Simulation summary

1. Pd3Sr3Si (P-1, no. 2), neutral Va_Sr center (next to 5 Pd and 3 Si), 28-atom supercell: DFT (PBEsol) density of states within about 0.4 eV of the Fermi energy 0.460 states/eV per atom
2. IrTaSi (Pnma, no. 62), neutral Ir_Si center, 24-atom supercell: TASK density of states within about 0.4 eV of the Fermi energy 0.328 states/eV per atom
3. Pd4CaGe2 (P4_2/mnm, no. 136), Au_Pd center, substitution level 1/16: optB88-vdW density of states within about 0.4 eV of the Fermi energy 0.458 states/eV per atom
4. Ti3CrN4 (Pmmm), neutral Ti vacancy (site 1 of 2), 32-atom cell: hybrid DFT (HSE06) density of states within about 0.4 eV of the Fermi energy 0.217 states/eV per atom, spin polarization ratio near the Fermi energy -44.85 %, net μ_spin per cell 9.836 μB, maximum spin magnetic moment on a single atom 2.453 μB
5. InLa2MgN (P4/mmm, no. 123), neutral In_i center, 30-atom supercell: rev-vdW-DF2 density of states within about 0.4 eV of the Fermi energy 0.461 states/eV per atom
6. Cu4Nb5Si4 (I4/m, no. 87): DFT (PBEsol) density of states within about 0.4 eV of the Fermi energy 0.340 states/eV per atom
7. AlTa4S8 (F-43m, no. 216), vanadium dopant on a Ta site, x_V = 6.25%: DFT (r2SCAN) (remark: doubtful: the cells may differ in a second way, such as a distortion that only some of them made, so their differences needn't come from the stated change) density of states within about 0.4 eV of the Fermi energy 0.321 states/eV per atom
8. Co2MgP2 (I4/mmm, no. 139): DFT (PBEsol) density of states within about 0.4 eV of the Fermi energy 0.556 states/eV per atom
9. ScPd6Sb (P4/mmm), neutral Sc vacancy, 32-atom cell: DFT (PBEsol) density of states within about 0.4 eV of the Fermi energy 0.569 states/eV per atom
10. Te6As7P (Pm, no. 6): HSE06+D3(BJ) density of states within about 0.4 eV of the Fermi energy 0.144 states/eV per atom
11. Ir2Si (Pnma, no. 62), Cu_Si center, x_Cu = 25%: r²SCAN+SOC density of states within about 0.4 eV of the Fermi energy 0.590 states/eV per atom
12. Zn2Rh4TiMg (P4/mmm, no. 123), neutral Va_Zn center (site 2 of 2), 32-atom supercell: hybrid DFT (HSE06) density of states within about 0.4 eV of the Fermi energy 0.355 states/eV per atom
13. Al3Ir (P6_3/mmc, no. 194): BLYP density of states within about 0.4 eV of the Fermi energy 0.232 states/eV per atom
14. AlCoIrTa (P4mm, no. 99), neutral Va_Al center, 32-atom supercell: DFT (r2SCAN) density of states within about 0.4 eV of the Fermi energy 0.666 states/eV per atom
15. Ir2CuZn5 (I4/mmm), neutral Ir-on-Cu antisite, 32-atom cell: DFT (PBEsol) density of states within about 0.4 eV of the Fermi energy 0.344 states/eV per atom
16. Ga2Pd7Sc (I4/mmm, no. 139), Li_Pd center (4-fold site), x_Li = 14.3%: rSCAN density of states within about 0.4 eV of the Fermi energy 0.317 states/eV per atom
17. CsCl-type RuSi (Pm-3m), Ag substituting for Ru, 1 in 16: BEEF-vdW density of states within about 0.4 eV of the Fermi energy 0.280 states/eV per atom
18. Cu2LiSi (Fm-3m, no. 225), Cd_Cu center, substitution level 1/16: optB86b-vdW density of states within about 0.4 eV of the Fermi energy 0.211 states/eV per atom
19. ZrHf3N (Pm-3m, no. 221): r²SCAN-L density of states within about 0.4 eV of the Fermi energy 0.868 states/eV per atom
20. InZn2Mg5 (Fmmm, no. 69), neutral Zn_In center, 32-atom supercell: MS1 density of states within about 0.4 eV of the Fermi energy 0.375 states/eV per atom
21. Nb2Zr2CN (P4mm, no. 99): DFT (LDA) density of states within about 0.4 eV of the Fermi energy 0.717 states/eV per atom
22. MnMo2Ti (F-43m, no. 216): hybrid DFT (HSE06) density of states within about 0.4 eV of the Fermi energy 0.672 states/eV per atom
23. Sn6Pt5Mg4 (Cm, no. 8): DFT (PBEsol) density of states within about 0.4 eV of the Fermi energy 0.401 states/eV per atom
24. A15 AuTa3, Pt_Ta center, substitution level 1/24: DFT (PBEsol) density of states within about 0.4 eV of the Fermi energy 0.972 states/eV per atom
25. CdZn2Co6Si3 (Cmmm, no. 65): TM density of states within about 0.4 eV of the Fermi energy 0.544 states/eV per atom
26. MgCa3N (Pm-3m, no. 221), P_N center, substitution level 1/7: DFT (LDA) density of states within about 0.4 eV of the Fermi energy 0.686 states/eV per atom
27. TiSn3S6Te2 (P3m1), Cl substituting for S (site 3 of 6), 1 in 24: r²SCAN+D3(BJ) (remark: doubtful) density of states within about 0.4 eV of the Fermi energy 0.327 states/eV per atom
28. PtPd12In3 (P4/mmm): mBEEF density of states within about 0.4 eV of the Fermi energy 0.872 states/eV per atom
29. Al5Ag (P4/mmm, no. 123), Ga_Al center (site 1 of 3), substitution level 1/20: AM05 density of states within about 0.4 eV of the Fermi energy 0.369 states/eV per atom
30. VMo3Se8 (Pmm2, no. 25): r²SCAN+rVV10 density of states within about 0.4 eV of the Fermi energy 0.323 states/eV per atom
31. In2Sc2Lu2O (Fmmm, no. 69): vdW-DF-C09 density of states within about 0.4 eV of the Fermi energy 0.514 states/eV per atom
32. Au6CaSi2 (P4/mmm, no. 123), neutral Si_Au center (8-fold site), 36-atom supercell: DFT (PBEsol) density of states within about 0.4 eV of the Fermi energy 0.304 states/eV per atom